DFT results

According to DFT-PBEsol, wolframite-type ScNbO4 (P2/c) (+2% uniaxial strain along [001], other dimensions held) has a lowest zone-center optical phonon frequency (negative if imaginary) of 130.1 cm-1, an ε_∞ (isotropic average) of 5.490 and a mean long-wavelength refractive index of 2.343.

At the DFT-r2SCAN level, SiGe (Imm2) shows a lowest zone-center optical phonon frequency (negative if imaginary) of 109.8 cm-1, a mean phonon thermal conductivity κ_ph at a temperature of 300 K of 57.82 W/(m K) and an orientation-averaged phonon thermal conductivity at 300 K for isotopically pure material of 66.65 W/(m K).

According to DFT-r2SCAN, cubic spinel Ge2SiN4 has a lowest zone-center optical phonon frequency (negative if imaginary) of 150.3 cm-1, a mean phonon thermal conductivity κ_ph at a temperature of 300 K of 51.97 W/(m K) and an orientation-averaged phonon thermal conductivity at 300 K for isotopically pure material of 55.49 W/(m K).

According to DFT-r2SCAN, C40 CrSi2 has a lowest zone-center optical phonon frequency (negative if imaginary) of 209.4 cm-1.

According to DFT-r2SCAN, CdSe (Fm-3m) (+2.4% equibiaxial strain in (110), other strain components zero) has a lowest zone-center optical phonon frequency (negative if imaginary) of 49.04 cm-1.

At the DFT-PBEsol level, TaNO (C2/m) (uniaxial strain ε = -1.5% along [001]) shows a lowest zone-center optical phonon frequency (negative if imaginary) of 61.12 cm-1, an ε_∞ (isotropic average) of 7.522 and a mean long-wavelength refractive index of 2.743.

At the DFT-PBEsol level, FeRbO6Cl (P312) shows a lowest zone-center optical phonon frequency (negative if imaginary) of 70.12 cm-1.

At the SevenNet-0 (machine-learned potential) level, defect chalcopyrite Ga2MnS4 ((001) in-plane biaxial strain of -3%) shows a lowest zone-center optical phonon frequency (negative if imaginary) of 88.01 cm-1.